Calculated properties

[DD-PBE0] self-trapped holes (a peroxide at charge +2) in amorphous In-Ga-Zn oxide (In:Ga:Zn = 1:4:1), Fermi level at the conduction band minimum, against the perfect film (remark: a learned potential made the glass; not checked against measurements, and a related check on crystals missed): standard deviation over sites at the top of the valence band of the formation energy (charge +2) = 0.46 eV